DFT results

* polar Pca2₁ Hf<sub>0.5</sub>Zr<sub>0.5</sub>O<sub>2</sub> with cation-site Al and anion-site F fractions of 3.12% and 1.56% respectively, fully relaxed, single Zr<sub>16</sub>Hf<sub>15</sub>AlO<sub>63</sub>F SQS: r2SCAN+rVV10 average AIM (Bader) charge of Al 2.60 e, average AIM (Bader) charge of Hf 2.73 e, average AIM (Bader) charge of Zr 2.69 e, average AIM (Bader) charge of O -1.36 e, average AIM (Bader) charge of F -0.88 e
* polar Pca2₁ phase of ZrO<sub>2</sub> with 6.25 cat.% In and 6.25 cat.% Nb, zero stress, one Zr<sub>28</sub>In<sub>2</sub>Nb<sub>2</sub>O<sub>64</sub> SQS supercell, best unconstrained minimum-energy path found for switching 32 f.u.: r2SCAN+rVV10 transition-state volume per cation 33.98 Å3, theoretical E<sub>g</sub> (at the transition state) 3.71 eV
* fourth transition state in the aqueous cleavage of the Si-Ge bond of SiH(GeH3)F-GeH3 (a cluster model of SiGe) by F⁻, 3 further explicit waters, etchant at 1 mol/L, associative path; at this point: H transfer: ωB97M-V/SMD//B3LYP-D4 intrinsic atomic orbital (IAO) charge on the Si center 1.33 e, intrinsic atomic orbital (IAO) charge of the departing germanium -0.15 e
* gas-phase dissociation AlCl2(OSiMe3)⁻ → AlCl(OSiMe3)⁻ + Cl: ωB97M-V//ωB97X-D3(BJ) (remark: not checked against measurements) 0 K dissociation energy 3.87 eV
* P–O bond cleavage in PO(OH)<sub>2</sub>-OPO(OH)<sub>2</sub> (a cluster model of phosphosilicate glass) by HF in aqueous solution, 3 extra explicit H2O, [etchant] = 1 M, associative pathway: ωB97M-V/SMD//B3LYP-D4 (remark: this method missed its lab check) activation free energy at 25 °C (largest rise from the reactants or any earlier minimum) 79.8 kJ mol⁻¹, log₁₀(k<sub>TST</sub>/s⁻¹) per bond (25 °C, [etchant] = 1 M) -1.2, log_10 of the per-bond second-order Eyring rate constant (M⁻¹ s⁻¹) at 25 °C in the dilute limit 2.2
* Si–Cl bond cleavage by F⁻ in SiH(SiH<sub>3</sub>)<sub>2</sub>–Cl (a cluster model of halogen-etched silicon) in aqueous solution, 3 extra explicit H2O, [etchant] = 1 M, associative pathway: LC-ωPBE-D3(BJ)/SMD//B3LYP-D4 (remark: this method missed its lab check; no saddle was found, so a constrained structure stands in for it; in ωB97M-V/SMD it lies below a neighboring minimum, so is no barrier from that side) G<sub>rel</sub> of the 1st TS (forming Si–F bond, 25 °C, zero at separated reactants) 31.5 kJ mol⁻¹
* the gas-phase oxidative addition Ir(acac)(CO) + CH4 → IrH(acac)(CH3)(CO), acac: acetylacetonate: ωB97X-D3(BJ) Hirshfeld partial charge on the Ir atom of the first reactant 0.11 e, reacting C-H bond distance in reactant 2 1.10 Å, Mayer bond order (MBO) of the reactive C–H bond in the second reactant 1.00, q(C) (Hirshfeld, second reactant) -0.17 e
* Si (elemental silicon), S-F pair (S<sub>Si</sub>–F<sub>i</sub>), charge +1, C1 symmetry, local vibrational mode: the only one, mainly a stretch of Si-F: HSE06 at r2SCAN's lattice vibrational wavenumber in the harmonic approximation using a cell with 64 sites and a single k point 840 cm-1